Formula, Space group, System, Theory, Result
PrAlSn, No. 109, -1.5% (001) biaxial strain, GGA-PBE, volume 26.0 Å³ per atom
high quartz (SiO2), -, +1.2% axial strain in the [1-100] direction, GGA-PBE, energy difference ΔE with respect to the unstrained lattice 0.802 meV atom⁻¹; stress along the uniaxial loading direction (positive for tension) 1.556 GPa